Formula, System, Functional, Shortest Br-Al bond length between adsorbate and surface [Å]
atomic bromine on the bare NiAl(110) surface, surface coverage 1.08 /nm², rev-vdW-DF2, 2.54